First-principles data

[r2SCAN+rVV10] SiMe3(NHSiMe3) adsorbed on θ-TaN(0001), with a full layer of NH in the places of the next N, coverage 1.12 per nm², intact (remark: not checked against measurements; an idealized termination): adsorption energy (negative if bound) = -0.78 eV
[BEEF-vdW on rev-vdW-DF2 geometries] pristine (110) face of RuO2, ordered monolayer of the sulfonic acid C6H6O3S (R-SO3H → RSO3* + H*, R = phenyl, H* on a surface anion) (remark: this kind of calculation missed its lab check; r2SCAN+rVV10's magnetism here may be an artefact; at one density or more, not every molecule is bonded to the surface; at one density or more, without spin, though the layer may be magnetic): packing density with the lowest energy per molecule (out of 2.55, 3.4 and 5.1) = 2.55 molecules/nm²
[HSE06 ΔSCF on r2SCAN geometries] ordered Hf0.5Zr0.5O2 (Pc, No. 7), Ti substituting for Hf adjacent to Sr substituting for Hf (Ti_Hf–Sr_Hf), polar orthorhombic phase, Hf and Zr in alternate (001) planes, charge -2, atom: Ti with 7 O at 1.79 to 2.57 Å, part of the defect (remark: such values missed their lab check, which had only other elements): core-level Ti 2p binding-energy shift (relative to Ti on Hf's site at charge 0) = -0.57 eV
[PBEsol ΔSCF on HSE06 geometries] SiO2 on the (0001) and (000-1) surfaces of 4H-SiC, C atom (bonded to 1 C at 1.57 Å and 3 Si at 1.92 to 1.94 Å; 1.7 Å from the defect's centre; 5.9 Å into the 4H-SiC from the interface at the C face (000-1) of 4H-SiC) at a Si vacancy (charge +1; spin moment 1 μB; 6.4 Å into the 4H-SiC from the interface at the C face (000-1) of 4H-SiC) in a stack (remark: atoms' shifts narrowly missed their lab check; one small model of the interface; the mean of any spin-split line; atoms move off their sites): core-level C 1s binding-energy shift (relative to the mean line inside the 4H-SiC without the defect) = 1.06 eV
[optB86b-vdW on r2SCAN geometries] ZrC (zirconium monocarbide) (Fm-3m, No. 225), Ta in solid solution, rich limits from the elemental reference phases or the onset of spontaneous vacancy formation, neglecting secondary compound phases (remark: not checked against measurements): equilibrium activation energy of diffusion as an interstitial, from its most stable site (Zr-rich) = 10.72 eV, equilibrium activation energy of diffusion as an interstitial, from its most stable site (C-rich) = 11.91 eV
[ωB97X-D3(BJ)] gas-phase addition Mo((CH3)3CN)2Cl2 + HCl → Mo((CH3)3CNH)((CH3)3CN)Cl3: Hirshfeld charge on the Mo in the product = 0.72 e
[transition-state theory on HSE06-D3(BJ)//r2SCAN+rVV10] clean arsenic-terminated silicon (001) surface, 2×1, reaction Ga (adatom) + As (top layer) → Ga (top layer) + As (adatom) (an adatom's exchange into the top layer), 2.36 nm² supercell (remark: not checked against measurements): log10 of the rate constant of crossing the barrier in s⁻¹ (400 °C) = 0.4, log10 of the rate constant of crossing the barrier in s⁻¹ (600 °C) = 3.2, log10 of the rate constant of crossing the barrier in s⁻¹ (800 °C) = 5.0, log10 of the rate constant of crossing the barrier in s⁻¹ (1000 °C) = 6.2
[r2SCAN+rVV10 on r2SCAN geometries] single interstitial Rh atom in a-La2Si2O7, charge +3, Fermi level at the gap centre, ⟨lowest-energy site⟩ averaged over the simulation cells (remark: not checked against measurements; a learned potential made the glass): solution energy (against bulk Rh) = 3.49 eV, solution energy (against a free Rh atom) = -2.30 eV
[RPBE ΔSCF on r2SCAN+rVV10 geometries] pristine copper (110) substrate, Cl atom (bonded to 2 Cu of the surface) of the adsorbed product of the step MoCl5 → MoCl4* + Cl*, θ = 0.93 nm⁻² (remark: its lab check passed, but had no case like this; the product may have lower forms): core-level Cl 2p3/2 binding energy (from the Fermi level, calibrated to one measured line) = 198.08 eV
[DFT (r2SCAN)] Ta substituting for Si at the (211) twin boundary in C11b MoSi2, substituting for Si 1.2 Å from the boundary plane, one solute atom per 0.85 nm² (remark: not checked against measurements): segregation energy from a substitutional site in bulk MoSi2 (negative if bound) = -1.03 eV
[RPBE] Sn at the Ru(0001)/TiN(111) coincidence interface with Ti-terminated TiN, solute coverage 1 atom per 1.01 nm², 16:13 coincidence cell, 13.9° rotation, TiN strained 0.3% and 0.3% (remark: the same calculation in r2SCAN missed its lab check; an idealized interface, with no sites tried inside the TiN; the conductor would break within itself first): Rice-Wang change in the work of separation per solute atom (negative if embrittling) (solute on the Ru fracture surface) = -1.58 eV
[r2SCAN+rVV10] fluorinated rutile GeO2(110) (5.6 terminal F/nm², 5.6 bridging F/nm²) after replacement of 0.9 O/nm² with 2 F each, 1.07 nm² supercell (remark: a rebuilt layer, which a real surface needn't reach; sensitive to the slab's thickness): shift of the vacuum level from the unmodified surface (against the potential deep in the slab) = -0.24 eV
[DLPNO-CCSD(T)/CBS//B3LYP-D4 plus ωB97M-V/SMD solvation] the aqueous cleavage of the Si-Ge bond of Si(GeH3)(OH)2-GeH3 (a cluster model of SiGe) by OH⁻, no further explicit waters, etchant at 1 mol/L, associative path (remark: this method missed its lab check; with so few waters the barrier may be far off; ωB97M-V's barriers for Ge and SiGe are far above those from measured etch rates): Gibbs energy barrier at 25 °C (largest rise from the reactants or any minimum reached first) = 61.8 kJ/mol, log10 of the Eyring rate per bond in s⁻¹ (25 °C, 1 mol/L of etchant) = 2.0
[r2SCAN+rVV10] single Sc atom on freestanding 1H-phase MoTe2 monolayer with two Te vacancies on opposite faces at nearest sites, at the site of strongest binding (remark: at its deepest site the atom has taken the place of one Mo, which it pushed off): distance from the sheet's mid-plane = 0.00 Å, Bader charge of Sc = 1.42 e, Hirshfeld moment of Sc = 0.22 μB, net spin moment = 1 μB, shortest Sc-Mo distance = 2.66 Å, shortest Sc-Te distance = 3.07 Å
[RPBE//rev-vdW-DF2] decomposition of surface-bound HCOOH to surface-bound CHOH and O on Mo(110) with 2.9 coadsorbed (CH3)3CN per nm², supercell area of 1.75 nm² (remark: any barrier to entering the layer is left out): energy of the transition state relative to the gas-phase reactant = 0.48 eV
[PBEsol ΔSCF on r2SCAN+rVV10 geometries] a-Al2O3 functionalized with OH at 7.2 groups/nm², Zr atom (in C8H25N4Zr; bonded to 4 N, and to 2 O of the surface) of reacted Zr(NMe2)4 (turned into C8H25N4Zr (with H from the slab, on O)), θ = 0.45 nm⁻² (remark: not checked against measurements; one small patch, and a learned potential made the glass; the surface is metastable, as it has a lower form; other products may be lower; less sure for a transition metal in a compound): core-level Zr 3d5/2 binding-energy shift (relative to Zr bonded to 4 N in gaseous Zr(NMe2)4) = 0.10 eV
[r2SCAN molecular dynamics] Ge(100)-(2×1), with one H on each dimer atom, recoil ejection of Ge from the surface, kick along the outward normal to the Ge atom, which has 4 Ge-Ge bonds to the surface and lies 2.72 Å below the highest atom, 1.28 nm² cell at 0 K, one trajectory after a recoil of 10.96 eV: gain in potential energy (at 90.62 fs) = 6.47 eV, gain in potential energy (at 108.22 fs) = 7.31 eV, gain in potential energy (at 130.22 fs) = 8.17 eV, gain in potential energy (at 154.42 fs) = 8.53 eV, gain in potential energy (at 185.22 fs) = 8.84 eV, gain in potential energy (at 222.62 fs) = 9.41 eV
[r2SCAN+rVV10] pristine ruthenium (0001) substrate, C atom (bonded to H and 2 C, and to 2 Ru of the surface) of intact adsorbed Mo(C6H6)2, θ = 0.99 nm⁻² (remark: partly dissociated, with a bond stretched by over 18%; at best metastable, as a reacted form is lower): bond length C-H = 1.11 Å, shortest bond length C-C = 1.46 Å, longest bond length C-C = 1.47 Å, shortest bond length C-Ru (to the surface) = 2.34 Å, longest bond length C-Ru (to the surface) = 2.56 Å, height above the adsorbate-free surface's top heavy atom = 1.9 Å
[HISS + one-dimensional multiphonon theory with HSE06 coupling] 4H-SiC (P63mc), interstitial C next to interstitial H, net spin 0 μB at charge +1 and 1 μB at charge 0 (remark: other routes probably dominate; such values missed their lab check badly, and real capture can be far faster): direct multiphonon capture cross-section at 300 K (electron capture at charge +1) = 2.2e-21 cm²
[LAK on r2SCAN geometries] amorphous oxide with a metal composition of In:Ga:Zn = 3:1:1, O atom (bonded to 2 In and 1 Ga at 1.86 to 2.24 Å), sample 6, generated by quenching, no defect introduced (remark: such values missed their lab check; a learned potential made the glass): quadrupole coupling C_Q of ¹⁷O = 2.39 MHz
[transition-state theory on HSE06-D3(BJ)//r2SCAN+rVV10] Si(110) surface with each topmost Si atom bonded to one H atom, etch step (*Si)(*SiH)2SiBr + HBr(g) → (*SiH)2SiBr2 + *SiH (HBr breaking the Si-Si back bond), cell area 1.25 nm² (remark: r2SCAN+rVV10 missed its lab check on barriers): log10 of the rate of crossing the barrier in s⁻¹ (from the gas at 1 Torr, per free site, 25 °C) = -31.5, log10 of the rate of crossing the barrier in s⁻¹ (from the gas at 1 Torr, per free site, 250 °C) = -16.5, log10 of the rate of crossing the barrier in s⁻¹ (from the gas at 1 Torr, per free site, 600 °C) = -8.5, log10 of the rate constant of crossing the barrier in s⁻¹ (from the adsorbed state, 25 °C) = -25.9, log10 of the rate constant of crossing the barrier in s⁻¹ (from the adsorbed state, 250 °C) = -9.3, log10 of the rate constant of crossing the barrier in s⁻¹ (from the adsorbed state, 600 °C) = -0.5
[BEEF-vdW on rev-vdW-DF2 geometries] unpassivated (010) face of β-Ga2O3, ordered monolayer of the alcohol C18H38O (R-OH → RO* + H*, R = octadecyl, H* on a surface anion) (remark: not checked against measurements; the uncoated surface has a lower, rebuilt form; a small difference, which magnifies errors; at one density or more, includes a rearrangement of the surface): reaction energy per added molecule (on going from 1.46 to 2.91 per nm², negative if favourable) = -2.1 eV
[binary-encounter-Bethe (BEB) theory on G0W0 levels//ωB97X-D3(BJ)] gaseous AlMe2(NiPr2), name: (diisopropylamido)dimethylaluminium (remark: this method missed its lab check): peak total electron-impact ionization cross section = 30.2 Å²
[HSE06 on r2SCAN geometries] amorphous In-Ga mixed oxide with a molar In-to-Ga ratio of 1:5, O atom (bonded to 1 In and 2 Ga; 2.17 Å from the defect) at an O vacancy (charge 0; the missing O was bonded to 1 In and 2 Ga; nearest metals Ga at 1.3 Å, Ga at 1.8 Å, In at 2.4 Å, Ga at 3.3 Å and Ga at 3.6 Å) (remark: such values missed their lab check; a learned potential made the glass): quadrupole coupling C_Q of ¹⁷O = 6.15 MHz